| Crystal | Case | Theory | Remark | Result |
|---|---|---|---|---|
| bare Ru(0001) | Cl atom (in Cl3Mo; bonded to Mo, and to Ru of the surface; Cl-Mo 2.36 Å, Cl-surface Ru 2.57 Å) of the adsorbed product of the step MoCl4* → MoCl3* + Cl* (earlier: MoCl5 dissociates at its bond to Cl), coverage 0.99 per nm² | PBEsol ΔSCF on r2SCAN+rVV10 geometries | its lab check passed, but had no case like this; the product may have lower forms | chlorine 2p3/2 electron binding energy below the Fermi level after calibration against a single experimental peak 198.82 eV |
| Cl-covered Si(100)-p(2×1) with all dimers doubly occupied (one Cl per dimer Si) | surface Cl atom (bonded to Si; 1.1 Å below the adsorbate-free surface's top heavy atom) beside intact adsorbed imidazole, coverage 0.85 per nm² | PBEsol ΔSCF on r2SCAN+rVV10 geometries | a bond of the surface opens | Cl 2p3/2 XPS peak position on a binding-energy scale zeroed at the adsorbate-free surface's vacuum level and calibrated with one measured line 202.83 eV |
| clean (110) surface of NiAl | Cl atom (bonded to B, and to Al of the surface; one of 2 alike) of intact adsorbed BCl3, coverage 1.08 per nm² | r2SCAN ΔSCF on r2SCAN+rVV10 geometries | its lab check passed, but had no case like this | chlorine 2p3/2 electron binding energy below the Fermi level after calibration against a single experimental peak 199.03 eV |
| a-Al₂O₃ functionalized with OH at 7.2 groups/nm² | Cl atom (bonded to Al of the surface) of reacted SiHCl3 (split into Cl2H2OSi (with OH from the slab, with no bond to the surface) and Cl (on Al)), coverage 0.90 per nm² | HSE06 ΔSCF on r2SCAN+rVV10 geometries | its lab check passed, but had no case like this; one small patch, and a learned potential made the glass; the surface is metastable, as it has a lower form; other products may be lower | Cl 2p3/2 XPS peak position on a binding-energy scale zeroed at the adsorbate-free surface's vacuum level and calibrated with one measured line 203.40 eV |
| bare CoSi2(111), ending in a Si-Co-Si trilayer | Cl atom (bonded to Zr; one of 2 alike) of intact adsorbed ZrCl4, coverage 0.91 per nm² | PBEsol ΔSCF on r2SCAN+rVV10 geometries | its lab check passed, but had no case like this; at best metastable, as a reacted form is lower | chlorine 2p3/2 electron binding energy below the Fermi level after calibration against a single experimental peak 198.17 eV |
| bare Cu(111) | Cl atom (bonded to Al, and to Cu of the surface) of intact adsorbed AlMe2Cl, coverage 1.14 per nm² | RPBE ΔSCF on r2SCAN+rVV10 geometries | its lab check passed, but had no case like this | chlorine 2p3/2 electron binding energy below the Fermi level after calibration against a single experimental peak 198.51 eV |
| bare Rh(111) slab | Cl atom (in C2H6ClSi; bonded to Si, and to Rh of the surface) of reacted SiMe2Cl2 (split into C2H6ClSi (on Rh) and Cl (on Rh)), coverage 1.01 per nm² | PBEsol ΔSCF on r2SCAN+rVV10 geometries | its lab check passed, but had no case like this; other products may be lower | chlorine 2p3/2 electron binding energy below the Fermi level after calibration against a single experimental peak 198.79 eV |
| bare (010) surface of NiSi (space group Pnma, b < a and b < c) | Cl atom (bonded to Al, and to Ni of the surface) of intact adsorbed AlCl3, coverage 0.89 per nm² | RPBE ΔSCF on r2SCAN+rVV10 geometries | its lab check passed, but had no case like this; the thin slab distorts; the surface is metastable, as it has a lower form | chlorine 2p3/2 electron binding energy below the Fermi level after calibration against a single experimental peak 199.00 eV |